According to rev-vdW-DF2, CH3O adsorbed on Ir(211) already carrying 1.8 CH2CHCH2 adsorbates per square nanometre (simulation cell of 1.09 nm² in the surface plane) has a closest O(ads)–Ir(surf) contact of 2.11 Å, an intra-adsorbate C–H bond length of 1.10 Å and an intra-adsorbate C–O bond length of 1.44 Å.
At the r2SCAN+rVV10 level, polar orthorhombic (Pca21) HfO2 with Ca on 3.12% of the cation sites and Ta on 6.25% of the cation sites (zero stress, single Hf29Ta2CaO64 SQS, homogeneous polarization switching via the tetragonal phase) shows an average anion displacement during polarization switching, measured against the cations of 0.574 Å and a mean effective charge of an anion over its switching displacement of -1.95 e.
At the optB86b-vdW on r2SCAN geometries level, vacancy-mediated migration of Sc in TiSi2 (Fddd, orthorhombic) (Ti-site species + V_Ti pair, cell setting a < b < c, chemical-potential range cut off by elemental precipitation or spontaneous vacancies, stability against other compounds not imposed) (remark: the same calculation in r2SCAN missed its lab check; an upper bound; diffusion in real samples may be far faster) shows a diffusion activation energy at the equilibrium vacancy concentration under Ti-rich conditions of 7.64 eV and a diffusion activation energy at the equilibrium vacancy concentration under Si-rich conditions of 5.99 eV.
According to harmonic transition-state theory on rev-vdW-DF2, the reaction Mo(CH2CHCH2)Cp(CO)2* + O* → Mo(CH2CHCH2)(CO)2* + cyclo[CH(O)CHCHCHCH]* on Mo(111) (remark: this method missed its lab check on barriers; the barrier may be far too high, as the path may not begin at the reactant's lowest pose; only an estimate, as no saddle converged) has a 200 °C forward rate constant per site at unit coverages, log10(k/s⁻¹) of -6.9, a 300 °C forward rate constant per site at unit coverages, log10(k/s⁻¹) of -3.3, a 400 °C forward rate constant per site at unit coverages, log10(k/s⁻¹) of -0.7 and a log10 of the reverse rate constant in s⁻¹ at 300 °C, per site at unit coverages of 0.8.
According to HSE06 on r2SCAN geometries, a Zn atom (neighbours O at 1.92, 1.99 and 2.00 Å; H at 1.78 Å; nearest metal In at 2.90 Å; 1.78 Å from the defect) at interstitial H (charge -1; as H on metal; nearest metals Zn at 1.8 Å, In at 1.9 Å, Ga at 2.9 Å, Zn at 2.9 Å and In at 3.1 Å) in a-In–Ga–Zn–O with cation ratio In:Ga:Zn = 1:4:1 (remark: such values missed their lab check; a learned potential made the glass; usually not the lowest form at this charge) has a C_Q (e²qQ/h) of ⁶⁷Zn of 30.4 MHz and an electric field gradient asymmetry parameter of 0.30.
At the r²SCAN level, a free-standing 3.08 nm thick (111) film of Rh (Fm-3m, cubic) (14 atomic layers thick, top surface covered by an ordered oxygen overlayer at 8 atoms nm⁻², T = 300 K, current ∥ [10-1], from atomic-sphere projections) shows a fraction of the ballistic conductance carried by layer 6 from the top of 7.1 %, a fraction of the ballistic conductance carried by layer 7 from the top of 7.0 %, a fraction of the ballistic conductance carried by layer 8 from the top of 7.1 %, a fraction of the ballistic conductance carried by layer 9 from the top of 7.0 %, a fraction of the ballistic conductance carried by layer 10 from the top of 7.1 % and a fraction of the ballistic conductance carried by layer 11 from the top of 6.9 %.
At the rev-vdW-DF2 level, AbA BcB-stacked Janus bilayer WSSe (S-W-Se/Se-W-S) (compressive normal stress of 4 GPa across the layers, letters run bottom to top, capital letters denote anions) (remark: not checked against measurements; sensitive to the choice of valence shells) shows a perpendicular distance between facing atomic planes of neighbouring layers of 2.893 Å.
At the r2SCAN+rVV10 level, the band of the N-C stretch of CH3 bonded to N (mixed with the N-C stretch of CH2 bonded to C and N; the higher in wavenumber of 2 such; one mode per cell) at the reacting site before the step O-H* + O-Hf(NEtMe)3* → (O)2Hf(NEtMe)2* + HNEtMe (earlier: Hf(NEtMe)4 binds at O-H and loses NEtMe as HNEtMe) on amorphous SiO2 with 4.1 OH per nm² (1.5 nm² cell) (remark: not checked against measurements; one small patch, and a learned potential made the glass) shows an IR intensity per cell with the field normal to the surface of 0.0 km/mol.
According to r2SCAN+rVV10, wurtzite-type ZnO containing Al at 4.17% of cation sites and charge-balancing cation vacancies at 2.08% of cation sites (fully relaxed, single Zn45Al2O48 SQS, single domain) (remark: not checked against measurements) has a second-order elastic constant C11 of 202 GPa, a second-order elastic constant C12 of 125 GPa, a second-order elastic constant C13 of 109 GPa, a second-order elastic constant C33 of 209 GPa and a second-order elastic constant C44 of 36 GPa.
At the r2SCAN with semicore states level, a Zn atom (bonded to 4 O at 1.91 to 2.06 Å) in a-In–Ga–Zn–O with cation ratio In:Ga:Zn = 1:1:4 (defect-free quenched configuration #5) (remark: such values missed their lab check; a learned potential made the glass) shows a C_Q (e²qQ/h) of ⁶⁷Zn of -22.2 MHz.
According to HSE, interstitial H near the nitrided SiO2/4H-SiC(11-20) interface (on the a-SiO2 side, 4.9 Å from interface 2, bonds: 1 O at charge +1, 1 Si at charge -1) (remark: one site in one model; its depth differs with its charge; this method missed its lab check) has a (+1/-1) charge transition level above the VBM of 4H-SiC of 2.17 eV, a thermodynamic charge-transition level ε(+1/-1) below the conduction-band minimum of 4H-SiC of 0.96 eV, a thermodynamic charge-state transition energy (+1/-1) measured from the valence band top of amorphous SiO2 of 4.74 eV and an energy from the +1/-1 transition level up to the amorphous SiO2 CBM of 2.73 eV.
At the PBEsol ΔSCF on HSE06 geometries level, a Ga atom (bonded to 3 N at 1.87 to 1.89 Å; 3.2 Å from the defect's centre; 1.1 Å into the GaN from the interface at the Ga face (0001) of GaN) at an O vacancy with added H (charge +1; 0.9 Å into the amorphous SiO2 from the interface at the Ga face (0001) of GaN) in a stack of SiO2/GaN stack with interfaces on the polar GaN faces (remark: atoms' shifts narrowly missed their lab check; one small model of the interface) shows a Ga 2p core-level shift (CLS) from the mean binding energy inside the GaN in the absence of the defect of 1.32 eV, an initial-state component of the Ga 2p binding-energy shift, referenced to the average peak position inside the pristine GaN of 1.30 eV and a screening part of ΔBE(Ga 2p) vs. avg. BE inside defect-free GaN of 0.02 eV.
According to r²SCAN, an O atom (bonded to 1 In and 2 Ga; 3.69 Å from the defect) at interstitial H (charge +1; as a hydroxyl; nearest metals Ga at 2.3 Å, Ga at 2.4 Å, Ga at 2.7 Å, Ga at 2.8 Å and In at 2.9 Å) in amorphous indium-gallium oxide (1:1 In:Ga) (remark: not checked against measurements; a learned potential made the glass; without the cell's charged background, about 0.2 eV higher per unit of positive charge; with the core hole its sign may differ) has an O 1s binding energy shift in the initial-state approximation, relative to the O mean in the pristine film of 0.24 eV and a defect-induced initial-state shift in the O 1s binding energy of the same atom of 0.27 eV.
At the LAK on r2SCAN geometries level, an O atom (bonded to 2 In, 1 Ga and 1 Zn; to 2 In and 2 Ga without the defect; 2.30 Å from the defect) at an O vacancy holding one H (charge +1; as H on metal; the missing O was bonded to 1 In and 2 Zn; nearest metals Zn at 1.9 Å, In at 1.9 Å, Zn at 1.9 Å, Ga at 3.5 Å and Ga at 3.7 Å) in a-In–Ga–Zn–O with cation ratio In:Ga:Zn = 1:2:1 (remark: such values missed their lab check; a learned potential made the glass; includes a lasting rearrangement of the glass) shows a nuclear quadrupole coupling constant C_Q of ¹⁷O of 3.96 MHz.
At the r2SCAN + Landauer transport level, fluorine at the Σ13 (431) symmetric tilt boundary about the [-111] axis in fcc copper (occupying Cu lattice sites, 3.07 solutes per nm²) (remark: this method missed its lab check on pure metals' clean boundaries; may not be converged) shows an excess specific resistance relative to the clean boundary of 0.319 fΩ m², a specific resistance of 0.461 fΩ m², a ⟨R⟩, average electron reflection probability of 34.8 % and an area-normalised Landauer conductance, G/A of 0.7543 ×10¹⁵ S/m².
At the rev-vdW-DF2 level, the reaction Ni(iPr-amd)2* → Ni(CH3CH(CH2)NC(CH3)NCH(CH3)CH3)(iPr-amd)* + H* on Al/Ni-terminated NiAl(110) precovered with 21.9 Ni per nm² (1.64 nm² cell, iPr-amd: N,N'-diisopropylacetamidinate) (remark: this method missed its lab check on clean surfaces' barriers; the barrier may be far too high, as the path may not begin at the reactant's lowest pose; the surface itself rearranges; the program warned about an electronic state) shows an activation barrier relative to the adsorbed reactant of 1.24 eV and an apparent activation barrier, referenced to the gas-phase reactant of -3.34 eV.